Calculations on SiH2Cl2 adsorbed on Ru/Si-terminated CsCl-type RuSi(110) precovered with 12.3 O per nm² (0.97 nm² cell) with rev-vdW-DF2 (remark: the surface itself rearranges; it may split as it lands; the layer has a lower arrangement that the search missed; the search may have missed a lower arrangement of the layer; may include a further rebuilding of the surface) yield a Cl-Si bond length of the adsorbed species of 2.06 Å and a Si-H bond length of the adsorbed species of 1.48 Å.
Calculations on SiCl<sub>4</sub>/CoSi<sub>2</sub>(111) (Si-terminated, Si precoverage 16.1 nm⁻²) (1.12 nm² cell) with rev-vdW-DF2 yield a Cl-Si bond length of the adsorbed species of 2.04 Å.